DFT results

Au2InGa2 in P63/mmc, #194, neutral missing Au atom (v(Au)), 30-site supercell, all Δμ = 0 relative to the elemental phases | PBEsol+D3(BJ) (remark: doubtful: it includes the strain energy of another functional's geometry) | formation energy: 1.77 eV
Zr3NbGa2C2 in P3m1, #156, neutral missing Ga atom (v(Ga)) (next to 6 Ga, 3 Nb and 3 Zr), 32-site supercell, all Δμ = 0 relative to the elemental phases | r2SCAN | formation energy: 2.83 eV
Y3AsS2 in Immm, #71, neutral native S interstitial (S(i)), 30-site supercell, all Δμ = 0 relative to the elemental phases | HSE06 (remark: doubtful: it includes the strain energy of another functional's geometry) | formation energy: 1.02 eV
VAu6Ag in P4/mmm, #123, neutral missing Au atom (Va(Au)) (next to 8 Au and 4 V), 32-site supercell, all Δμ = 0 relative to the elemental phases | r2SCAN | formation energy: 0.88 eV
CaNi8 in I4/mmm, #139, neutral N in an interstitial position (N(i)), 27-site supercell, all Δμ = 0 relative to the elemental phases | vdW-DF2 (remark: doubtful: it includes the strain energy of another functional's geometry) | formation energy: 0.91 eV
SbP in R3m, neutral Sb vacancy, 32-atom cell, Sb-rich | HSE06+D3(BJ) (remark: doubtful: it includes the strain energy of another functional's geometry) | formation energy: 2.38 eV
Ti5InGa2 in I4/mcm, #140, neutral In-on-Ti antisite defect (In(Ti)) (14-fold site), 32-site supercell, all Δμ = 0 relative to the elemental phases | optPBE-vdW (remark: doubtful: it includes the strain energy of another functional's geometry) | formation energy: 0.68 eV
Zr3Ti4NiSi8 in Pm, #6, neutral missing Ti atom (v(Ti)) (7-fold site), 32-site supercell, all Δμ = 0 relative to the elemental phases | PBEsol | formation energy: 3.59 eV
PdAgS4 in P2/c, #13, neutral missing Pd atom (v(Pd)), 24-site supercell, all Δμ = 0 relative to the elemental phases | PBEsol (remark: doubtful: the cell's symmetry or starting geometry may have kept it from a lower structure) | formation energy: 2.05 eV
Mg2SnGeN4 in Pc, #7, neutral missing Ge atom (v(Ge)), 32-site supercell, all Δμ = 0 relative to the elemental phases | SevenNet-l3i5+D3(BJ) (machine-learned potential) | formation energy: 9.84 eV
ZnWF6 in R-3, neutral Zn vacancy, 32-atom cell, from the pure elements | r2SCAN+SOC | formation energy: -1.10 eV
In2GaAl3N6 in Pm, #6, neutral missing In atom (v(In)) (site 2 of 2), 24-site supercell, all Δμ = 0 relative to the elemental phases | PBEsol | formation energy: 6.01 eV
IrRh in R-3m, #166, neutral C in an interstitial position (C(i)), supercell of 32 atoms, under rhodium-rich conditions | HSE06 (remark: doubtful: it includes the strain energy of another functional's geometry) | formation energy: 1.44 eV
SrCa2WN4 in Pmn21, #31, neutral missing N atom (v(N)) (site 1 of 3), 32-site supercell, all Δμ = 0 relative to the elemental phases | LDA (remark: doubtful: it includes the strain energy of another functional's geometry) | formation energy: 3.97 eV
Ga5Al2As4Sb3 in P1, #1, neutral Sb-on-Al antisite defect (Sb(Al)) (next to 3 As and 1 Sb), 42-site supercell, all Δμ = 0 relative to the elemental phases | MACE-MPA-0 (machine-learned potential) | formation energy: 1.45 eV
In2PSb in Pm, #6, neutral In-on-P antisite defect (In(P)) (site 2 of 3), 24-site supercell, all Δμ = 0 relative to the elemental phases | r2SCAN+D3(BJ)-ATM (remark: doubtful) | formation energy: 1.95 eV
Rh6PtGa in C2/m, neutral Ga vacancy, 32-atom cell, from the pure elements | PBEsol | formation energy: 3.12 eV
TaMoS4 in P-6m2, #187, neutral Ta-on-Mo antisite defect (Ta(Mo)), 24-site supercell, all Δμ = 0 relative to the elemental phases | LDA (remark: doubtful: it includes the strain energy of another functional's geometry) | formation energy: -0.63 eV
ZrPt6Ag in P4/mmm, #123, neutral missing Pt atom (v(Pt)) (next to 4 Ag and 8 Pt), 32-site supercell, all Δμ = 0 relative to the elemental phases | LDA (remark: doubtful: it includes the strain energy of another functional's geometry) | formation energy: 1.91 eV
Y3NbO7 in C2221, #20, neutral missing Y atom (v(Y)) (7-fold site), 44-site supercell, all Δμ = 0 relative to the elemental phases | r2SCAN | formation energy: 14.16 eV
KMg2Cd2As3 in R-3m, #166, neutral missing K atom (v(K)), 32-site supercell, all Δμ = 0 relative to the elemental phases | r2SCAN | formation energy: 2.50 eV
Pd5Se8 in I-4m2, #119, neutral missing Se atom (v(Se)) (3-fold site), supercell of 26 atoms, under palladium-rich conditions | LDA (remark: doubtful: it includes the strain energy of another functional's geometry) | formation energy: 0.92 eV
GaAlAsSb in P1, #1, neutral missing As atom (v(As)) (site 2 of 3), 36-site supercell, all Δμ = 0 relative to the elemental phases | r2SCAN | formation energy: 4.04 eV
Li2H4O2BrI in Pmm2, neutral I-on-Br antisite, 40-atom cell, from the pure elements | LAK (remark: doubtful: it includes the strain energy of another functional's geometry) | formation energy: 0.69 eV
CdZn5S5Se in R3, #146, neutral Cu in an interstitial position (Cu(i)), 24-site supercell, all Δμ = 0 relative to the elemental phases | HSE06 (remark: doubtful: it includes the strain energy of another functional's geometry) | formation energy: 2.90 eV
Ca4Ag3Bi8 in P-4m2, #115, neutral missing Ca atom (v(Ca)) (11-fold site), 30-site supercell, all Δμ = 0 relative to the elemental phases | PBEsol | formation energy: 2.39 eV
Hg6ZnSe3Te4 in Cm, #8, neutral Se-on-Hg antisite defect (Se(Hg)) (site 5 of 6), 42-site supercell, all Δμ = 0 relative to the elemental phases | PBEsol | formation energy: 1.42 eV
VCu5Al2 in Pmmm, #47, neutral missing Al atom (Va(Al)) (site 2 of 2), 32-site supercell, all Δμ = 0 relative to the elemental phases | PBEsol | formation energy: 2.33 eV
In5AlNP5 in Cm, #8, neutral missing P atom (v(P)) (site 3 of 5), 24-site supercell, all Δμ = 0 relative to the elemental phases | r2SCAN+D4 | formation energy: 2.76 eV
ScMo2Fe9 in R-3m, #166, neutral missing Fe atom (v(Fe)) (7-fold site), 36-site supercell, all Δμ = 0 relative to the elemental phases | SevenNet-l3i5 (machine-learned potential) | formation energy: 1.09 eV
Mg2La3Ga9 in C2/m, #12, neutral native Mg interstitial (Mg(i)), 28-site supercell, all Δμ = 0 relative to the elemental phases | SevenNet-0 (machine-learned potential) | formation energy: 0.65 eV
Mg2SeI2, neutral Se vacancy in a sheet, 35-atom cell, from the pure elements | HSE06 (remark: doubtful: it includes the strain energy of another functional's geometry) | formation energy: 4.47 eV